B3LYP-D4/C-PCM predicts that the intermediate in the aqueous oxidation of the Si-C bond of Si(OSiH3)2(OH)-CH3 (a cluster model of a low-k organosilicate) by H2O2 with F⁻ (3 further explicit waters, etchant at 1 mol/L, its parts already together, multistep oxidation; at this point: adduct) has a r(Si–C_leaving) of 1.871 angstrom.